Computed values

| compound | system | functional | remark | s-channel spin population in the atom's projector augmented-wave sphere [electrons] | p-orbital spin population in the atom's PAW sphere [electrons] |
|---|---|---|---|---|---|
| amorphous InGaZnO4 of low density (4.75 g/cm³) | O atom (neighbours Ga at 1.85 Å (which has 4 O), In at 2.20 Å (4 O), In at 2.22 Å (5 O), In at 2.32 Å (4 O); 2.76 Å from the defect) at an O vacancy with one H 3.1 Å away (charge 0; as H on metal; the missing O was bonded to 1 In, 1 Ga and 1 Zn; the metals nearest to the vacant site are In at 1.7 Å, Zn at 2.2 Å, Zn at 3.2 Å, In at 3.4 Å and Ga at 3.4 Å) | HSE06 on r2SCAN geometries | a learned potential made the glass; this form is never the stable one in HSE06 | 0.006 | 0.042 |